Computed values

When SnCoIrMn [F-43m] is calculated with r2SCAN, the density of states within about 0.2 eV of the Fermi energy is 0.300 states/eV per atom, the average electron speed at the Fermi level is 6.192 10⁵ m/s, the spin polarization around the Fermi energy is 50.08 %, the Hill-averaged shear modulus G_H is 72.36 GPa, the Hill Young's modulus E_H is 191.9 GPa and the elastic stiffness constant C11 is 235.6 GPa.
We ran OFR2 on Co4IrZr [F-43m] (+1.5% [001] uniaxial strain, lateral dimensions fixed) and found that its density of states within about 0.2 eV of the Fermi energy is 1.149 states/eV per atom, its spin polarization around the Fermi energy is -60.32 % and its max. atomic spin moment m_s is 1.551 μB.
When Nb3Si2 [P4/mbm] (biaxially strained by -3% in the (110) plane, cell otherwise fixed) is calculated with LDA, the density of states within about 0.2 eV of the Fermi energy is 0.690 states/eV per atom.
When Pb4PdPtBa2 [Amm2] (in the Ba2PtPdSn4 lattice) is calculated with PBEsol, the density of states within about 0.2 eV of the Fermi energy is 0.408 states/eV per atom.